Computed values

vacancy left by removing one Si atom from the Si-terminated (10-10) surface of C40 NbSi2, as-cleaved surface cell kept, top atoms shifted to the lowest minimum found by PBEsol + transition-state theory with r2SCAN vibrations (remark: the same calculation in r2SCAN missed its lab check on pure metals' adatoms) => log10 of the [010]-direction defect diffusion coefficient in cm²/s at 300 °C -10.7, log10(δD_s / cm³ s⁻¹) at 100 °C along [010], stoichiometric crystal -26.5, log10(δD_s / cm³ s⁻¹) at 300 °C along [010], stoichiometric crystal -20.7, log10(δD_s / cm³ s⁻¹) at 400 °C along [010], stoichiometric crystal -19.1
atomic Si(ads) on the Si-terminated (101) plane of MnP-type NiSi, as-cleaved surface cell kept, top atoms shifted to the lowest minimum found by PBEsol + transition-state theory with r2SCAN vibrations (remark: the same calculation in r2SCAN missed its lab check on pure metals' adatoms; a lower path may exist; this form of the face wouldn't be stable in equilibrium) => log10 of the defect diffusion coefficient in cm²/s at 300 °C perpendicular to [010] -9.9
orthorhombic Zr-Al compound ZrAl [Cmcm, #63], aluminum-on-zirconium-site plus zirconium monovacancy pair by r2SCAN + transition-state theory with r2SCAN vibrations (remark: this method missed its lab check on diffusion in compounds; its lowest form is Al vacancy plus 2 × Al on Zr's site; uses lower magnetic states in which it wasn't relaxed) => log10 of the defect diffusion coefficient along the c axis in cm²/s at 300 °C -17.7
orthorhombic rhodium silicide [Pnma, #62], interstitial silicon by PBEsol + transition-state theory with r2SCAN vibrations (remark: the same calculation in r2SCAN missed its lab check on diffusion in compounds; a lower path may exist) => log10(D_defect,a / cm² s⁻¹) at 300 °C -15.1
tetragonal Al-Ca compound Al4Ca [I4/mmm, #139], Al–Ca vacancy pair by PBEsol + transition-state theory with r2SCAN vibrations (remark: the same calculation in r2SCAN missed its lab check on diffusion in compounds; a lower path may exist; an unusually small prefactor, for which the harmonic approximation is untested) => base-10 logarithm of the point-defect diffusivity (cm²/s) at 300 °C for migration within the basal plane -19.0
the Mo vacancy on bcc Mo(110), ideal cut by PBEsol + transition-state theory with r2SCAN vibrations (remark: the same calculation in r2SCAN missed its lab check on pure metals' adatoms) => log10 of the defect diffusion coefficient in cm²/s at 300 °C perpendicular to [001] -12.4, log10 of the surface diffusivity δD_s perpendicular to [001] in cm³/s at 100 °C -46.7, log10 of the surface diffusivity δD_s perpendicular to [001] in cm³/s at 300 °C -33.3, log10 of the surface diffusivity δD_s perpendicular to [001] in cm³/s at 400 °C -29.6
Hf2Si [I4/mcm], Hf on Si's site paired with one Si vacancy by RPBE + transition-state theory with r2SCAN vibrations (remark: the same calculation in r2SCAN missed its lab check on diffusion in compounds; a lower path may exist) => base-10 logarithm of the point-defect diffusivity (cm²/s) at 300 °C for migration within the basal plane -47.2
cubic trimolybdenum silicide [Pm-3n, #223], vacancy on the molybdenum sublattice by PBEsol + transition-state theory with r2SCAN vibrations (remark: the same calculation in r2SCAN missed its lab check on diffusion in compounds) => lg D of the migrating defect, D in cm² s⁻¹, 300 °C -14.4
TiSi2 [Cmcm], Si vacancy by RPBE + transition-state theory with r2SCAN vibrations (remark: the same calculation in r2SCAN missed its lab check on diffusion in compounds) => log10(D_defect,b / cm² s⁻¹) at 300 °C -15.1
Cu adatom on Al-terminated θ-CuAl2(110), as-cleaved surface cell kept, top atoms shifted to the lowest minimum found by RPBE + transition-state theory with r2SCAN vibrations (remark: the same calculation in r2SCAN missed its lab check on pure metals' adatoms) => log10 of the [1-11]-direction defect diffusion coefficient in cm²/s at 300 °C -6.9, log10(δD_s / cm³ s⁻¹) at 100 °C along [1-11], stoichiometric crystal -21.4, log10(δD_s / cm³ s⁻¹) at 300 °C along [1-11], stoichiometric crystal -17.6, log10(δD_s / cm³ s⁻¹) at 400 °C along [1-11], stoichiometric crystal -16.6
trigonal Ni-Al compound Ni2Al3 [P-3m1, #164], nickel-on-aluminum-site plus aluminum monovacancy pair by r2SCAN + transition-state theory with r2SCAN vibrations (remark: this method missed its lab check on diffusion in compounds; its lowest form is Ni vacancy plus 2 × Ni on Al's site; a lower path may exist) => base-10 logarithm of the point-defect diffusivity (cm²/s) at 300 °C for migration within the basal plane -14.6
orthorhombic Al-Ni compound Al3Ni [Pnma, #62], interstitial nickel by PBEsol + transition-state theory with r2SCAN vibrations (remark: the same calculation in r2SCAN missed its lab check on diffusion in compounds) => log10(D_defect,b / cm² s⁻¹) at 300 °C -9.2
Cu vacancy on Al-terminated C2/m CuAl(110), ideal truncation of the bulk, most favorable termination, lattice angle β = 125° by r2SCAN + transition-state theory with r2SCAN vibrations (remark: this method missed its lab check on pure metals' adatoms; its lowest form is Al vacancy plus Al on Cu's site; a lower path may exist; a lower form of the defect may exist; may depend on the cell's size; this ideal face wouldn't be stable in equilibrium; the path runs obliquely to this direction) => log10 of the [1-10]-direction defect diffusion coefficient in cm²/s at 300 °C -13.7
tetragonal Os-Al compound Os2Al3 [I4/mmm, #139], aluminum-on-osmium-site plus osmium monovacancy pair by RPBE + transition-state theory with r2SCAN vibrations (remark: the same calculation in r2SCAN missed its lab check on diffusion in compounds; uses lower magnetic states in which it wasn't relaxed) => base-10 logarithm of the point-defect diffusivity (cm²/s) at 300 °C for migration within the basal plane -22.6
atomic Ru adsorbed on the Al-terminated (100) facet of RuAl (structure type CsCl), unreconstructed surface, lowest-energy termination by r2SCAN + transition-state theory with r2SCAN vibrations (remark: this method missed its lab check on pure metals' adatoms; uses lower magnetic states in which it wasn't relaxed) => log10 D of the defect itself, not weighted by its concentration, in cm²/s at 300 °C -15.1, common logarithm of the surface mass-transport product δD (cm³/s) in stoichiometric material at 100 °C -53.3, common logarithm of the surface mass-transport product δD (cm³/s) in stoichiometric material at 300 °C -38.1, common logarithm of the surface mass-transport product δD (cm³/s) in stoichiometric material at 400 °C -33.8
orthorhombic rhodium silicide Rh2Si [Pnma, #62], Rh–Si vacancy pair by PBEsol + transition-state theory with r2SCAN vibrations (remark: the same calculation in r2SCAN missed its lab check on diffusion in compounds; a lower path may exist) => log10(D_defect,b / cm² s⁻¹) at 300 °C -11.6